First-principles data

HSE06 gives La2AgMg (#38) (remark: without LO-TO splitting) a highest optical phonon frequency at Γ of 225 cm⁻¹.
PBEsol predicts that InGa2Sb3 (I-4m2) (remark: without LO-TO splitting) has a highest optical phonon frequency at Γ of 209 cm⁻¹.
LDA gives Sc2InAlN4 (Cmmm) a G_VRH of 153.6 GPa, an E_Hill of 373.5 GPa, a Poisson's ratio (Hill) of 0.216, a longitudinal acoustic velocity (polycrystalline average) of 8.683 km/s and a transverse sound velocity v_t of the polycrystalline aggregate of 5.229 km/s.
LAK predicts that GaAlB2N4 (R3m) (-0.5% biaxial strain in the (0001) plane) has an energy relative to the unstrained structure of 1.107 meV per atom and a half-trace of the in-plane stress tensor (compression negative) of -2.942 GPa.
r2SCAN+D3(BJ) predicts that γ-InSe (R3m) (at 4.5 GPa) has a lowest zone-centre optic mode frequency (negative when imaginary) of 43.33 cm⁻¹.
r²SCAN gives ordered Cs0.5Rb0.5KAuSb (#6) (-1% equibiaxial strain in (001)) a largest Au–ligand distance in the first coordination shell of 2.659 Å and a strain perpendicular to the (001) plane of 1.429 %.
PET-OMat-S (machine-learned potential) predicts that NbAg (#129) has a cell volume per atom of 18 Å³/atom.
HSE12 gives NbCoPdSi2 (#119) (remark: doubtful; without LO-TO splitting) a highest optical phonon frequency at Γ of 560 cm⁻¹.